InGaZnO4 in the amorphous state, In atom (bonded to 5 O; 3.69 Å from the defect) at an O vacancy holding one H (charge -1; as H on metal; the missing O was bonded to 1 In, 1 Ga and 1 Zn; nearest metals Ga at 1.4 Å, In at 1.7 Å, Zn at 2.2 Å, Zn at 3.3 Å and In at 3.5 Å) by r²SCAN (remark: such values missed their lab check, which had only other elements; a learned potential made the glass; metals trap two of the electrons, and in HSE06 such forms are almost never as stable as charge +1) -> quadrupole coupling C_Q of ¹¹⁵In 271 MHz, field-gradient asymmetry η 0.34